Q: What does r²SCAN give for orthorhombic AlInN2 in Pna2_1, No. 33?
A: The net magnetization is 0.00 Bohr magnetons per atom.

Task: estimate the r²SCAN result for monoclinic SeSi in P2_1/c, No. 14.
Answer: net magnetization 0.00 Bohr magnetons per atom

Q: What does HSE give for orthorhombic AlO6Sc3 in Cmc2_1, No. 36?
A: The net magnetization is 0.00 Bohr magnetons per atom.

Q: What does r²SCAN+U give for tetragonal AsO8VY2 in I-4m2, No. 119?
A: The net magnetization is 0.00 Bohr magnetons per atom.

Q: What does r²SCAN give for Sr4PdO6 in R-3c?
A: The net magnetization is 0.00 Bohr magnetons per atom.

Task: estimate the r²SCAN result for Ge2TeSe in P21/m.
Answer: net magnetization 0.00 Bohr magnetons per atom

Task: estimate the r²SCAN result for Co2GaGe2 in P-3m1.
Answer: net magnetization 0.00 Bohr magnetons per atom

Task: estimate the r²SCAN result for triclinic Ca16N7O41Ta7Zr9 in P1, No. 1.
Answer: net magnetization 0.00 Bohr magnetons per atom

Q: What does r²SCAN give for tetragonal LiO4Sc3 in I4/mmm, No. 139?
A: The net magnetization is 0.00 Bohr magnetons per atom.

Q: What does r²SCAN give for monoclinic Gd2MgO6Pt in P2_1/c, No. 14?
A: The net magnetization is 0.00 Bohr magnetons per atom.

Task: estimate the r²SCANh result for chalcopyrite GaLiTe2 in I-42d, No. 122.
Answer: net magnetization 0.00 Bohr magnetons per atom

Q: What does r²SCAN give for cubic CTh2 in Fd-3m, No. 227 (remark: the magnetic order is undecided)?
A: The net magnetization is 0.19 Bohr magnetons per atom.

Task: estimate the r²SCAN+rVV10 result for tetragonal CdCu4S8Sn2Zn in P-42m, No. 111.
Answer: net magnetization 0.00 Bohr magnetons per atom

Q: What does r²SCAN+rVV10 give for tetragonal NaSe5Sn4 in I4/m, No. 87?
A: The net magnetization is 0.00 Bohr magnetons per atom.

Q: What does r²SCAN+rVV10 give for Ca10Sb4O3 in I4/mmm?
A: The net magnetization is 0.00 Bohr magnetons per atom.

Q: What does r²SCAN give for MgCr2V2S8 in Imm2?
A: The net magnetization is 0.00 Bohr magnetons per atom.

Task: estimate the r²SCAN result for Ba3NbO6 in P1 (remark: the magnetic order is undecided).
Answer: net magnetization 0.10 Bohr magnetons per atom

Q: What does r²SCAN give for monoclinic CoO8Ta2Zn2 in C2/c, No. 15?
A: The net magnetization is 0.00 Bohr magnetons per atom.

Task: estimate the r²SCAN+rVV10 result for Tl2HfSeS2 in P21/m.
Answer: net magnetization 0.00 Bohr magnetons per atom

Task: estimate the r²SCAN result for tetragonal Ge2Mn3Ni7 in I4/mmm, No. 139.
Answer: net magnetization 1.29 Bohr magnetons per atom

Q: What does r²SCAN+rVV10 give for rhombohedral F2Li3 in R-3m, No. 166?
A: The net magnetization is 0.00 Bohr magnetons per atom.

Task: estimate the GGA-PBEsol result for BaHf(BO3)2 in R-3c.
Answer: net magnetization 0.00 Bohr magnetons per atom

Task: estimate the r²SCAN result for LiTi4N4 in I4/m.
Answer: net magnetization 0.00 Bohr magnetons per atom

Q: What does r²SCAN give for orthorhombic InNb3O9 in Pmc2_1, No. 26?
A: The net magnetization is 0.00 Bohr magnetons per atom.